Q: What does SCAN+rVV10 give for PbSi4O9 [C2, monoclinic]?
A: The formation energy is -2.8 eV/atom.